Calculated properties

Task: estimate the r2SCAN+D3(BJ) result for Nb$_5$Te$_2$ (I4/mmm, tetragonal).
Answer: electronic DOS in a window of about ±0.2 eV centered on the Fermi energy 0.796 states/eV per atom